1. hexagonal La2O3 (P-3m1), Cu on La's site, charge +1, spin 1/2, about C1 symmetry, nucleus: La with 7 O at 2.26 to 2.80 Å, 2.75 Å from the atom with the most spin: PBEsol on HSE06 geometries (remark: a lower, rearranged state exists; the isotropic part lacks core polarization) A_iso(¹³⁹La) -13.1 MHz, ¹³⁹La dipolar hyperfine term A_dip (A∥ = A_iso + 2A_dip) -1.18 MHz